Simulation summary

With r²SCAN, we obtain for Bi1 Ca1 O3 (R3, no. 146) (T = 600 K) an ω at 50% κph accumulation (100 nm grains) of 45 cm-1 and an ω at 90% κph accumulation (100 nm grains) of 190 cm-1. With r²SCAN, we obtain for As3 Ru2 Sb1 (Pm, no. 6) (T = 600 K) an ω at 50% κph accumulation (100 nm grains) of 114 cm-1 and an ω at 90% κph accumulation (100 nm grains) of 195 cm-1.